Computed values

rev-vdW-DF2 run on bare monoclinic HfO2 (-111) slab, band of the C-H stretch of CH3 bonded to Si (one mode per cell) at the reacting site after the step SiMe2(NMe2)2 → SiMe2(NMe2)* + NMe2*, 1.3 nm² supercell (remark: not checked against measurements; the product may have lower forms) finished: infrared intensity (per cell, field normal to the surface) = 0.3 km/mol
ωB97M-V//ωB97X-D3(BJ) run on gas-phase ligand-exchange reaction Ir(CH3)F5 + Al(CH3)3 → Ir(CH3)2F4 + Al(CH3)2F (remark: not checked against measurements; DFT didn't confirm the whole path; strong spin-orbit coupling is left out) finished: transition-state enthalpy at 298 K (relative to the separated reactants, quartet path, step 2 of 2) = -296.5 kJ/mol
DFT (PBEsol) run on carbon interfacial diffusion at the coincidence-lattice interface of Cu(111) against W(110), near-coincidence match 10:8, rotated through 5.3°, W layer strained in plane by -0.3% and -2.3% (remark: the same calculation in r2SCAN missed its lab check; an idealized interface) finished: segregation energy from its most stable site in bulk Cu (negative if bound) = -1.86 eV
RPBE//r2SCAN+rVV10 run on β-Ga2O3(010) terminated by 5.8 singly coordinated and 5.8 bridging OH per nm², reaction O-H* + SiH2Cl2 → O-SiH2Cl* + HCl (first ligand exchange), 1.37 nm² surface cell (remark: not checked against measurements; other bonds change too) finished: reaction energy (from the separated reactants to the separated products) = 0.29 eV, reaction energy (from the separated reactants to the adsorbed products, before desorption) = 0.51 eV, desorption energy of the gaseous product = -0.21 eV
LAK on r2SCAN geometries run on InGaZnO4 (amorphous, quench rate = 3 K/ps), Ga atom (bonded to 5 O; 3.07 Å from the defect) at an O vacancy (charge +2; the missing O was bonded to 1 Ga and 2 Zn; nearest metals Zn at 2.1 Å, Ga at 2.1 Å, Zn at 2.9 Å, In at 2.9 Å and Ga at 3.1 Å) (remark: such values missed their lab check; a learned potential made the glass; includes a lasting rearrangement of the glass) finished: quadrupole coupling C_Q of ⁷¹Ga = -15.5 MHz
r2SCAN meta-GGA run on amorphous phase of In-Ga-Zn-O with 2:1:1 cation stoichiometry, O atom (bonded to 3 In and 1 Ga; 3.56 Å from the defect) at an O vacancy with one H 2.6 Å away (charge -1; as H on metal; the missing O was bonded to 2 In and 2 Zn; the metals nearest to the vacant site are Zn at 1.6 Å, In at 1.9 Å, In at 2.1 Å, Zn at 2.5 Å and Zn at 3.5 Å) (remark: such values missed their lab check; a learned potential made the glass; metals trap two of the electrons, and in HSE06 such forms are almost never as stable as charge +1) finished: quadrupole coupling C_Q of ¹⁷O = 3.18 MHz, field-gradient asymmetry η = 0.17
DD-PBE0 on HSE06 geometries run on wurtzite GaN (P63mc), As on N's site next to Fe on Ga's site, charge 0, spin 5/2, about C3v symmetry, nucleus: Ga with 4 N at 1.96 to 1.97 Å, 5.62 Å from the atom with the most spin finished: quadrupole coupling eQVzz/h of ⁶⁹Ga = 5.77 MHz, net spin on the atom (in its Voronoi cell) = 0.005 electrons
harmonic transition-state theory on rev-vdW-DF2 run on reaction Rh(CH2CHCHCH2)(Cp)* → Rh(Cp)* + CH2CHCHCH2* on Rh(100) (remark: this method missed its lab check on barriers; an adsorbate's ring lies on the surface, and has nearly left its metal; it probably has a faster way to split) finished: log10 of the forward rate constant in s⁻¹ (200 °C) = 5.8, log10 of the forward rate constant in s⁻¹ (300 °C) = 7.0, log10 of the forward rate constant in s⁻¹ (400 °C) = 7.9
RPBE//rev-vdW-DF2 run on Rh(CH2CHCH2)(CO)* → Rh(CO)* + CH2CHCH2* on the (110) face of RhAl, Al/Rh-terminated, with 4.9 AlCl nm⁻² preadsorbed, 1.01 nm² surface supercell (remark: this method puts whole depositions too far uphill; an adsorbed state may be short-lived) finished: reaction energy (each species adsorbed separately) = -0.58 eV
ωB97X-D3(BJ) run on gas-phase ligand exchange Ir(CH2CHCHCH2)Cp + Al(CH3)3 → Ir(CH2CHCHCH2)(CH3) + Al(CH3)2Cp finished: transition-state entropy at 298 K and 1 bar (relative to the separated reactants, singlet path, step 1 of 2) = -196.3 J/(mol K), zero-point contribution to the transition-state enthalpy (relative to the separated reactants, singlet path, step 1 of 2) = 5.4 kJ/mol
optB88-vdW//rev-vdW-DF2 run on reaction Ir(CH2CHCHCH2)(Cp)* → Ir(CH2CHCCH2)(Cp)* + H* on Ir(111) precovered with 5.6 CO per nm², 1.61 nm² surface supercell (remark: the same calculation in rev-vdW-DF2 missed its lab check on clean surfaces' barriers; the barrier may be too low, as DFT didn't follow the whole path; the saddle is mainly another motion than the bond's breaking) finished: activation barrier from the adsorbed reactant = 0.40 eV, energy of the transition state less that on the clean surface, both relative to the gas = -0.07 eV
rev-vdW-DF2 run on surface step WBr5* + H* → WBr4* + HBr* on Si-terminated tetragonal WSi2(112) with 7.2 H per nm² already adsorbed, 1.24 nm² surface supercell (remark: this method missed its lab check on clean surfaces' barriers; the barrier may be too high, as the path starts above the reactants' lowest state; the layer rearranges into a higher form than its reference, and a lower one may exist) finished: energy of the transition state less that on the clean surface, both relative to the gas = 2.06 eV
r2SCAN-D4//ωB97X-D3(BJ) run on gas-phase dissociative ionization e⁻ + RhCp(vtms)(CO) → RhCp(vtms)⁺ + CO + 2 e⁻, vtms: vinyltrimethylsilane (remark: not checked against measurements) finished: thermochemical threshold energy at 0 K = 8.24 eV
ωB97X-D3(BJ) run on gaseous MoH(SiHCl2)(C6H6)(CO)2 finished: dipole moment = 7.59 D
HSE06 ΔSCF on r2SCAN+rVV10 geometries run on bare anatase TiO2(101), C atom (bonded to 3 H and Al; C-Al 1.95 Å) of intact adsorbed AlMe2Cl, coverage 0.86 per nm² (remark: its lab check passed, but had no case like this) finished: core-level C 1s binding energy (from the vacuum level of the adsorbate-free surface, calibrated to one measured line) = 288.34 eV
r2SCAN+rVV10 with HSE06 band edges run on Bi3 Sb1 Te6 (R-3m, No. 166), point defect O_Te, ordered-alloy host, Wyckoff position 6c, coordinated by 3 Bi atoms (mean bond length 3.07 Å), growth limit most favourable to the defect, Δμ(O) = -2.2 eV, Δμ(Te) = 0 eV vs. the elemental phases (remark: a lower state may be missing; the defect may not keep this charge in a larger cell; not checked against measurements) finished: formation energy with Fermi level at valence band top (charge -2) = 3.37 eV